Computed values

[PBE] rock-salt CrN (remark: not the ground state): net magnetic moment = 1.04 μB/atom